DFT results

We ran DFT-HSE06 on Ta2Ca2O6F [No. 227] and found that its largest sphere-integrated Ta moment magnitude is 0.16 μ_B. When C16H20CuMo6N6O22 [No. 2] is calculated with r2SCAN+rVV10, the m*_DOS (electrons) is 12 m₀, the CB effective density of states at 300 K is 1.1e+21 cm⁻³, the CB1–CB2 separation within the CBM spin channel is 0.79 eV, the spin splitting between the conduction band edges is 0.80 eV, the hole DOS mass m_dh is 11 m₀ and the effective density of states at the valence band edge at 300 K is 9.5e+20 cm⁻³. When the praseodymium iridium boride PrIr3B2 [No. 191] is calculated with DFT-r2SCAN, the DOS(E_F) is 0.39 per eV per atom. We ran DFT-HSE06 on Ge3TeSe2 [No. 156] and found that its computed energy band gap is 0.7 eV. When intermetallic LaZr2Zn [No. 99] is calculated with DFT-r2SCAN, the imaginary dielectric function ε_2 (interband only) at 3 eV is 12 and the imaginary dielectric function ε_2 (interband only) at 5 eV is 6.1. We ran r2SCAN+rVV10 on the lanthanum palladium arsenide La2PdAs [No. 63] and found that its Drude plasma frequency is 3.01 eV, its r.m.s. Fermi speed is 3.72 ×10⁵ m/s, its product of resistivity and mean free path is 22.6 ×10⁻¹⁶ Ω m², its lowest plasma frequency ω_p is 1.21 eV, its largest principal plasma frequency is 3.79 eV and its figure of merit ρλ along the optimal transport axis is 15.7 ×10⁻¹⁶ Ω m². When the barium nickel phosphide BaNi3P3 [No. 223] is calculated with DFT-r2SCAN, the formation energy is -0.7 eV/atom. We ran DFT-r2SCAN on the iridium germanide IrGe [No. 194] and found that its imaginary dielectric function ε_2 (interband only) at 3 eV is 8.5 and its imaginary dielectric function ε_2 (interband only) at 5 eV is 9.8. When intermetallic CuAu2Zn4 [No. 166] is calculated with DFT-r2SCAN, the average Bader volume per Cu atom is 12.7 Å^3, the average Bader volume per Au atom is 22.3 Å^3 and the average Bader volume per Zn atom is 13.3 Å^3. When the barium palladium phosphide BaPd8P4 [No. 87] is calculated with DFT-r2SCAN, the Ba-site V_zz is 8.16 ×10²¹ V/m², the η_Q(Ba) is 0.00, the magnitude of the Ba quadrupole coupling constant is 46.6 MHz, the highest ν_NQR(Ba) is 23.3 MHz, the P-site V_zz is -2.75 ×10²¹ V/m² and the η_Q(P) is 0.33. We ran DFT-r2SCAN on the magnesium vanadium rhodium boride Mg2VRh5B2 [No. 127] and found that its slope of ln(magnetic moment) vs. ln(volume) is 4.29 and its bulk modulus B is 206 GPa. We ran DFT-r2SCAN on Pt (platinum) [No. 166] and found that its DOS(E_F) is 1.67 per eV per atom.